r²SCAN+U predicts that Sr2YWO6 (P21/c) has an Y 4d electron count per atom (filled states) of 1.3, a band center ε_4d − E_VBM of occupied Y states of -4.71 eV, a W 5d electron count per atom (filled states) of 3.2, a band center ε_5d − E_VBM of occupied W states of -5.41 eV, an O 2p electron count per atom (filled states) of 5.1 and a band center ε_2p − E_VBM of occupied O states of -4.20 eV.

DFT-r2SCAN predicts that La2Ir3CuSi4 (P-4m2) has a Cu 3d electron count per atom (filled states) of 9.7, a centre of gravity of the occupied Cu 3d states with respect to the Fermi energy of -3.54 eV, a Si 3p electron count per atom (filled states) of 2.8 and a centre of gravity of the occupied Si 3p states with respect to the Fermi energy of -3.73 eV.

DFT-r2SCAN gives HfZr2Ni3PdAs4 (Pm) a Pd 4d electron count per atom (filled states) of 9.2, a centre of gravity of the occupied Pd 4d states with respect to the Fermi energy of -3.91 eV, an As 4s electron count per atom (filled states) of 1.5, a centre of gravity of the occupied As 4s states with respect to the Fermi energy of -12.18 eV, an As 4p electron count per atom (filled states) of 3.8 and a centre of gravity of the occupied As 4p states with respect to the Fermi energy of -4.33 eV.

DFT-r2SCAN predicts that SmIrIn2 (Cmcm) has a Sm 5d electron count per atom (filled states) of 2.1, a centre of gravity of the occupied Sm 5d states with respect to the Fermi energy of -2.62 eV, an Ir 5d electron count per atom (filled states) of 8.1, a centre of gravity of the occupied Ir 5d states with respect to the Fermi energy of -2.42 eV, an In 5s electron count per atom (filled states) of 1.1 and a centre of gravity of the occupied In 5s states with respect to the Fermi energy of -6.14 eV.

DFT-r2SCAN predicts that BaAg8In4 (I4/mmm) has a Ba 5p electron count per atom (filled states) of 6.0, a centre of gravity of the occupied Ba 5p states with respect to the Fermi energy of -13.63 eV, an Ag 4d electron count per atom (filled states) of 9.8, a centre of gravity of the occupied Ag 4d states with respect to the Fermi energy of -4.93 eV, an In 5s electron count per atom (filled states) of 1.2 and a centre of gravity of the occupied In 5s states with respect to the Fermi energy of -6.08 eV.

DFT-r2SCAN gives CaPdSb (P-6m2) a Pd 4d electron count per atom (filled states) of 9.5, a centre of gravity of the occupied Pd 4d states with respect to the Fermi energy of -2.85 eV, a Sb 5s electron count per atom (filled states) of 1.7, a centre of gravity of the occupied Sb 5s states with respect to the Fermi energy of -9.68 eV, a Sb 5p electron count per atom (filled states) of 4.1 and a centre of gravity of the occupied Sb 5p states with respect to the Fermi energy of -2.83 eV.

DFT-r2SCAN predicts that Cd2PaVO6 (R3) has a Cd 4d electron count per atom (filled states) of 9.9, a band center ε_4d − E_VBM of occupied Cd states of -8.93 eV, a Pa 6d electron count per atom (filled states) of 1.7, a band center ε_6d − E_VBM of occupied Pa states of -5.59 eV, a Pa 5f electron count per atom (filled states) of 1.6 and a band center ε_5f − E_VBM of occupied Pa states of -4.01 eV.

r²SCAN+rVV10 gives Cs2Hg2GeI4 (I4/mmm) a Ge 4p electron count per atom (filled states) of 2.2, an I 5p electron count per atom (filled states) of 5.5 and a band center ε_5p − E_VBM of occupied I states of -2.11 eV.

DFT-r2SCAN predicts that Sc2Ni2BiSb (Pm) has a Sc 3d electron count per atom (filled states) of 1.9, a band center ε_3d − E_VBM of occupied Sc states of -2.33 eV, a Ni 3d electron count per atom (filled states) of 9.0, a band center ε_3d − E_VBM of occupied Ni states of -2.17 eV, a Bi 6s electron count per atom (filled states) of 1.6 and a band center ε_6s − E_VBM of occupied Bi states of -11.79 eV.

DFT-r2SCAN predicts that La2FeAuN (P4/mmm) has a La 5d electron count per atom (filled states) of 2.1, a centre of gravity of the occupied La 5d states with respect to the Fermi energy of -2.42 eV, a La 4f electron count per atom (filled states) of 0.2, a centre of gravity of the occupied La 4f states with respect to the Fermi energy of -2.27 eV, a Fe 3d electron count per atom (filled states) of 6.5 and a centre of gravity of the occupied Fe 3d states with respect to the Fermi energy of -2.70 eV.

DFT-r2SCAN gives Sc2Zn3In3 (P-6m2) an In 5p electron count per atom (filled states) of 2.7 and a centre of gravity of the occupied In 5p states with respect to the Fermi energy of -3.35 eV.

r²SCAN+rVV10 predicts that Pb3(AsO4)Br3 (R3m) has a Pb 6s electron count per atom (filled states) of 1.9, a band center ε_6s − E_VBM of occupied Pb states of -5.60 eV, a Pb 6p electron count per atom (filled states) of 1.0, a band center ε_6p − E_VBM of occupied Pb states of -2.37 eV, an As 4s electron count per atom (filled states) of 0.5 and a band center ε_4s − E_VBM of occupied As states of -8.63 eV.

r²SCAN+U gives La4MgMo2O12 (P-1) an O 2p electron count per atom (filled states) of 4.8 and a band center ε_2p − E_VBM of occupied O states of -3.32 eV.

r²SCAN+rVV10 gives Ba2SrTe3 (P-3m1) a Ba 5p electron count per atom (filled states) of 6.0, a band center ε_5p − E_VBM of occupied Ba states of -12.59 eV, a Te 5s electron count per atom (filled states) of 1.8, a band center ε_5s − E_VBM of occupied Te states of -9.44 eV, a Te 5p electron count per atom (filled states) of 5.4 and a band center ε_5p − E_VBM of occupied Te states of -1.08 eV.

DFT-r2SCAN gives Zr2TiNiPd3As4 (Pm) a Pd 4d electron count per atom (filled states) of 9.2, a centre of gravity of the occupied Pd 4d states with respect to the Fermi energy of -3.88 eV, an As 4s electron count per atom (filled states) of 1.6, a centre of gravity of the occupied As 4s states with respect to the Fermi energy of -12.10 eV, an As 4p electron count per atom (filled states) of 3.8 and a centre of gravity of the occupied As 4p states with respect to the Fermi energy of -4.18 eV.

DFT-r2SCAN predicts that YPt4CuAl2 (R-3m) has an Al 3p electron count per atom (filled states) of 2.2 and a centre of gravity of the occupied Al 3p states with respect to the Fermi energy of -4.09 eV.

DFT-r2SCAN predicts that LaRhPF (P4/nmm) has a P 3p electron count per atom (filled states) of 3.5, a centre of gravity of the occupied P 3p states with respect to the Fermi energy of -4.50 eV, a F 2p electron count per atom (filled states) of 5.5 and a centre of gravity of the occupied F 2p states with respect to the Fermi energy of -7.39 eV.

r²SCAN+U gives K2CaPu3O12 (P-1) a K 3p electron count per atom (filled states) of 6.0, a band center ε_3p − E_VBM of occupied K states of -11.66 eV, a Pu 6d electron count per atom (filled states) of 1.6, a band center ε_6d − E_VBM of occupied Pu states of -3.46 eV, a Pu 5f electron count per atom (filled states) of 4.8 and a band center ε_5f − E_VBM of occupied Pu states of -1.89 eV.

DFT-r2SCAN gives ZrTi3 (Pmm2) a Zr 4d electron count per atom (filled states) of 3.3, a centre of gravity of the occupied Zr 4d states with respect to the Fermi energy of -1.72 eV, a Ti 3d electron count per atom (filled states) of 2.9 and a centre of gravity of the occupied Ti 3d states with respect to the Fermi energy of -1.33 eV.

DFT-r2SCAN predicts that NbW6Mo3 (P21/m) has a Nb 4d electron count per atom (filled states) of 4.3, a centre of gravity of the occupied Nb 4d states with respect to the Fermi energy of -2.68 eV, a W 5d electron count per atom (filled states) of 4.9, a centre of gravity of the occupied W 5d states with respect to the Fermi energy of -2.95 eV, a Mo 4d electron count per atom (filled states) of 5.2 and a centre of gravity of the occupied Mo 4d states with respect to the Fermi energy of -3.02 eV.

DFT-r2SCAN gives Hf2ZrRh3 (P-3m1) a Hf 5d electron count per atom (filled states) of 2.8, a centre of gravity of the occupied Hf 5d states with respect to the Fermi energy of -3.18 eV, a Zr 4d electron count per atom (filled states) of 2.9, a centre of gravity of the occupied Zr 4d states with respect to the Fermi energy of -2.68 eV, a Rh 4d electron count per atom (filled states) of 8.3 and a centre of gravity of the occupied Rh 4d states with respect to the Fermi energy of -3.26 eV.

r²SCAN+rVV10 predicts that C11H10Cl2N4OZn (Fdd2) has a N 2p electron count per atom (filled states) of 3.8, a band center ε_2p − E_VBM of occupied N states of -5.17 eV, a H 1s electron count per atom (filled states) of 0.7, a band center ε_1s − E_VBM of occupied H states of -6.19 eV, a Cl 3p electron count per atom (filled states) of 5.7 and a band center ε_3p − E_VBM of occupied Cl states of -1.62 eV.

DFT-r2SCAN predicts that Ba2Pd5Ge3 (Ibam) has a Ge 4p electron count per atom (filled states) of 2.9 and a centre of gravity of the occupied Ge 4p states with respect to the Fermi energy of -3.08 eV.

DFT-r2SCAN predicts that BaPt5Ge3 (Cmcm) has a Ge 4p electron count per atom (filled states) of 2.9 and a centre of gravity of the occupied Ge 4p states with respect to the Fermi energy of -4.27 eV.

DFT-r2SCAN predicts that MgIn2Sn3 (Cmmm) has a Sn 5p electron count per atom (filled states) of 2.7 and a centre of gravity of the occupied Sn 5p states with respect to the Fermi energy of -2.85 eV.

DFT-r2SCAN gives Ba2CaB6O12 (R-3) a Ba 5p electron count per atom (filled states) of 5.9, a band center ε_5p − E_VBM of occupied Ba states of -10.00 eV, a B 2p electron count per atom (filled states) of 1.1, a band center ε_2p − E_VBM of occupied B states of -4.70 eV, an O 2p electron count per atom (filled states) of 5.0 and a band center ε_2p − E_VBM of occupied O states of -2.64 eV.

DFT-r2SCAN predicts that MgNi6Al3 (P21/m) has a Ni 3d electron count per atom (filled states) of 9.0, a centre of gravity of the occupied Ni 3d states with respect to the Fermi energy of -2.09 eV, an Al 3p electron count per atom (filled states) of 2.5 and a centre of gravity of the occupied Al 3p states with respect to the Fermi energy of -4.42 eV.

r²SCAN+rVV10 predicts that PbH2F6 (C2/c) has a Pb 6s electron count per atom (filled states) of 0.8, a band center ε_6s − E_VBM of occupied Pb states of -6.03 eV, a Pb 6p electron count per atom (filled states) of 0.7, a band center ε_6p − E_VBM of occupied Pb states of -2.84 eV, a H 1s electron count per atom (filled states) of 0.3 and a band center ε_1s − E_VBM of occupied H states of -5.05 eV.

DFT-r2SCAN gives FrLiBeF4 (P21/c) a F 2p electron count per atom (filled states) of 5.7 and a band center ε_2p − E_VBM of occupied F states of -1.21 eV.

DFT-r2SCAN predicts that Co2RhAl3 (P4/mmm) has a Co 3d electron count per atom (filled states) of 8.1, a centre of gravity of the occupied Co 3d states with respect to the Fermi energy of -1.91 eV, a Rh 4d electron count per atom (filled states) of 8.5, a centre of gravity of the occupied Rh 4d states with respect to the Fermi energy of -3.35 eV, an Al 3p electron count per atom (filled states) of 2.2 and a centre of gravity of the occupied Al 3p states with respect to the Fermi energy of -4.40 eV.

DFT-r2SCAN predicts that Sc4Mo2In3C3 (C2/c) has an In 5p electron count per atom (filled states) of 2.3, a centre of gravity of the occupied In 5p states with respect to the Fermi energy of -2.61 eV, a C 2p electron count per atom (filled states) of 3.3 and a centre of gravity of the occupied C 2p states with respect to the Fermi energy of -3.52 eV.

DFT-r2SCAN predicts that La2AgAl4Ge3 (P-4m2) has an Al 3p electron count per atom (filled states) of 2.0, a centre of gravity of the occupied Al 3p states with respect to the Fermi energy of -4.27 eV, a Ge 4s electron count per atom (filled states) of 1.3, a centre of gravity of the occupied Ge 4s states with respect to the Fermi energy of -9.16 eV, a Ge 4p electron count per atom (filled states) of 2.9 and a centre of gravity of the occupied Ge 4p states with respect to the Fermi energy of -3.97 eV.